Computed values

With r2SCAN on an unrelaxed geometry taken from a crystal, we obtain for gaseous Fe(C8H18N)2 (C8H18N has SMILES CC(C)(C)[N-]C(C)(C)C) (from the crystal with space group P212121, 4 formula units per primitive cell) an energy of the S = 1 state relative to the S = 2 state of 110 kJ/mol and an energy of the S = 0 state relative to the S = 2 state of 296 kJ/mol.